Simulation summary

Compound  Symmetry  Case  experiment  Method  Calculated minimum direct band gap [eV]
GeBi2Te4  R-3m  -  band gap 0.19 eV (trigonal)  HSE03  0.745
zinc blende gallium(III) nitride (110)  F-43m  6.4 Å thin film  bulk GaN (zincblende, F-43m): band gap 3.23 eV (298 K)  DFT-HSE06  2.799